Simulation summary

Compound & Space group & Theory & Nearest neighbours (Pt–Sb) [Å] & Nearest neighbours (La–Pt) [Å] \\
\hline
monoclinic La2Pt6Sb & C2/m, no. 12 & r2SCAN & 2.63 & 3.02 \\